Computed values

RbCuHfTe3 (space group Cmcm)
functional: r2SCAN+rVV10
formation energy: -0.9 eV per atom

BaIrSi (space group P213), (110) facet
functional: r²SCAN
remark: on (110), next to Ba, Ir and Si, at a higher saddle than the lowest, with the bond at 1.54 Å
transition-state energy for splitting N2 in r2SCAN: 1.374 eV